DFT results

crystal; space group; theory; average volume per atom [A^3/atom]
Y2MgS3; No. 164; r²SCAN; 20.1